DFT results

Formula, Symmetry, Functional, Remark, Result
FeMoO4Cl, P4/nmm, r2SCAN+U+rVV10, -, percent change in lattice parameter a per 1% change in volume 0.01; percent c-axis strain at 1% volumetric strain 0.98
paraelectric LiO3Ta, -, r2SCAN, -, percent change in lattice parameter a per 1% change in volume 0.36; percent c-axis strain at 1% volumetric strain 0.28
monoclinic Ga2Ge2O7, C2/m, r2SCAN, -, percent change in lattice parameter a per 1% change in volume 0.13; percentage b-axis strain at 1% volumetric strain 0.51; percent c-axis strain at 1% volumetric strain 0.34
Bi2NiMnO6, P21/c, r2SCAN+U, -, percent change in lattice parameter a per 1% change in volume 0.11; percentage b-axis strain at 1% volumetric strain 0.60; percent c-axis strain at 1% volumetric strain 0.31
monoclinic LiNb3O8, P2_1/c, r2SCAN, -, percent change in lattice parameter a per 1% change in volume 0.36; percentage b-axis strain at 1% volumetric strain 0.26; percent c-axis strain at 1% volumetric strain 0.33
hexagonal Nb3O6Sn, P6_3/mcm, r2SCAN, "In frozen waves, with the same functional and other k-points, the mode nearest to the one at 148 cm⁻¹ lies at 158, so that frequency is doubtful", percent change in lattice parameter a per 1% change in volume 0.23; percent c-axis strain at 1% volumetric strain 0.55
orthorhombic FePV, Pnma, r2SCAN, -, percent change in lattice parameter a per 1% change in volume 0.29; percentage b-axis strain at 1% volumetric strain 0.46; percent c-axis strain at 1% volumetric strain 0.25
Ba2InAlO5, P63/mmc, r2SCAN, -, percent change in lattice parameter a per 1% change in volume 0.35; percent c-axis strain at 1% volumetric strain 0.29